{"compound": "zero-bias MIM junction of FE Hf₀.₅Zr₀.₅O₂(001) (Pca2_1) with Mo(110) on both sides", "system": "8 cation planes thick, ordered alloy, bcc Mo strained to fit the film, abrupt single-domain model, polarization counted from cubic fluorite, with 1/2 O removed and 1/2 N added for each outermost cation at its top interface, polarized away from the top interface", "method": "PBEsol on r²SCAN+rVV10 geometries", "remark": "not checked against measurements", "out-of-plane electric field in the film (negative if it opposes the polarization) [MV/cm]": 0.4}